Calculated properties

Q: What does r2SCAN+rVV10 give for Co₃Li₃O₁₂Te₂ (space group P-1) (species: H2O)?
A: The −ΔE_rxn for H₂O uptake is 0.88 eV per molecule and the first-step gravimetric H₂O capacity is 2.8 %.

Task: estimate the r2SCAN+D3 result for MgCl2·2H2O (space group C2/m) (species: H2O).
Answer: −ΔE_rxn for H₂O uptake 0.84 eV per molecule and first-step gravimetric H₂O capacity 27.5 %

Q: What does r2SCAN+rVV10 give for ClLiO₂Pb₂ (space group Cm) (species: H2O)?
A: The −ΔE_rxn for H₂O uptake is 1.35 eV per molecule and the first-step gravimetric H₂O capacity is 1.4 %.

Q: What does DFT (r2SCAN) give for cadmium germanium nitride (space group I-42d) (species: H2O, start: crystal)?
A: The −ΔE_rxn for H₂O uptake is 1.06 eV per molecule and the first-step gravimetric H₂O capacity is 16.9 %.